Computed values

PBEsol predicts that a thin film exposing the (100) face of Zr₂PdH₂ (about 8 Å thick, with Br for the outermost H) has an average DOS within approximately ±0.2 eV of the Fermi level of 0.696 states/eV per atom.

TASK gives a (100)-oriented surface of Rh₄Pt₅ [I4/mmm, no. 139] (8.2 Å film) an average DOS within approximately ±0.2 eV of the Fermi level of 1.712 states/eV per atom.

WC gives the (10-10) surface of WCo4Al [P-3m1] (8.0 Å film) an average DOS within approximately ±0.2 eV of the Fermi level of 1.431 states/eV per atom, a spin polarization near E_F of -38.67 % and a highest spin moment of any atom of 1.513 Bohr magnetons.

HISS gives the (100) surface of Mg2Pd5Al [Pbam] (8.1 Å film) an average DOS within approximately ±0.2 eV of the Fermi level of 0.269 states/eV per atom.

r2SCAN predicts that a (100)-oriented surface of BaAg₂Al₂ [I4/mmm, no. 139] (8.9 Å film) has an average DOS within approximately ±0.2 eV of the Fermi level of 0.595 states/eV per atom.

vdW-DF gives a (311)-oriented surface of L12 MnNi₃ (6.3 Å film) an average DOS within approximately ±0.2 eV of the Fermi level of 1.230 states/eV per atom, a spin polarization near E_F of -28.49 % and a highest spin moment of any atom of 3.955 Bohr magnetons.

HISS predicts that a (001)-oriented surface of HfTi₅Ga₆ [Immm, no. 71] (17.9 Å film) has an average DOS within approximately ±0.2 eV of the Fermi level of 0.524 states/eV per atom.

PBEsol predicts that a (110)-oriented surface of rock-salt gadolinium phosphide (10.0 Å film) has an average DOS within approximately ±0.2 eV of the Fermi level of 0.285 states/eV per atom and a highest spin moment of any atom of 6.819 Bohr magnetons.

optPBE-vdW gives Pd₄AuSn [C2/m, no. 12] an average DOS within approximately ±0.2 eV of the Fermi level of 0.412 states/eV per atom.

SCAN+rVV10 predicts that ordered MgZr₀.₅Ti₀.₅ [P4mm, no. 99] has an average DOS within approximately ±0.2 eV of the Fermi level of 0.602 states/eV per atom and an avg. Fermi velocity v_F of 3.351 10⁵ m/s.

MS-PBEl gives HfPdZn₂ [F-43m, no. 216] an average DOS within approximately ±0.2 eV of the Fermi level of 0.393 states/eV per atom and an avg. Fermi velocity v_F of 5.000 10⁵ m/s.

HISS predicts that the (010) surface of Ba3In4Ge2 [C2/m] (4.8 Å film) has an average DOS within approximately ±0.2 eV of the Fermi level of 0.690 states/eV per atom.

r2SCAN predicts that a (110)-oriented surface of CoPt [I4₁/amd, no. 141] (9.2 Å film) has an average DOS within approximately ±0.2 eV of the Fermi level of 0.800 states/eV per atom, a spin polarization near E_F of -71.06 % and a highest spin moment of any atom of 2.182 Bohr magnetons.

HSE06 predicts that a (10-10)-oriented surface of Mn₃Rh₂Pt [P-3m1, no. 164] (11.1 Å film) has an average DOS within approximately ±0.2 eV of the Fermi level of 0.240 states/eV per atom, a spin polarization near E_F of -15.55 % and a highest spin moment of any atom of 4.466 Bohr magnetons.

LDA gives a thin film exposing the (100) face of CaRuSn (about 9 Å thick (on the ordered crystal's own axes), with Cd for the outermost Ca) (remark: doubtful: a label or description may not fit the structure that was computed) an average DOS within approximately ±0.2 eV of the Fermi level of 0.865 states/eV per atom.

r2SCAN+D3(BJ)-ATM gives a (101)-oriented surface of VPt [P4/mmm, no. 123] (11.0 Å film) an average DOS within approximately ±0.2 eV of the Fermi level of 0.895 states/eV per atom.

r2SCAN predicts that a thin film exposing the (110) face of LaCoPdP₂ (about 8 Å thick ({100} on the underlying tetragonal axes)) has an average DOS within approximately ±0.2 eV of the Fermi level of 0.581 states/eV per atom.

PBEsol predicts that the (100) surface of Pt2NiCu3 [C2/m] (3.9 Å film) has an average DOS within approximately ±0.2 eV of the Fermi level of 1.124 states/eV per atom.

HSE06 gives a (100) film of Ir3Ni (about 8 Å thick, with Pt for the outermost Ir) an average DOS within approximately ±0.2 eV of the Fermi level of 0.351 states/eV per atom, a spin polarization near E_F of 7.54 % and a highest spin moment of any atom of 1.296 Bohr magnetons.

PBEsol predicts that a (001)-oriented surface of Ba₂NbO₄ [I4/mmm, no. 139] (13.2 Å film) has an average DOS within approximately ±0.2 eV of the Fermi level of 0.442 states/eV per atom.

HSE06 gives a (001)-oriented surface of AgCu₃In [P-1, no. 2] (18.2 Å film) an average DOS within approximately ±0.2 eV of the Fermi level of 0.264 states/eV per atom.

rev-vdW-DF2 predicts that the (110) surface of YSc4 [I4/mmm] (4.7 Å film) has an average DOS within approximately ±0.2 eV of the Fermi level of 3.215 states/eV per atom.

TASK gives a (100)-oriented surface of La₄HfAs₅ [I4, no. 79] (18.8 Å film) (remark: doubtful) an average DOS within approximately ±0.2 eV of the Fermi level of 0.257 states/eV per atom.

PBEsol gives a (0001)-oriented surface of Hf₃ZrIn₃ [P6₃/m, no. 176] (5.0 Å film) an average DOS within approximately ±0.2 eV of the Fermi level of 0.985 states/eV per atom.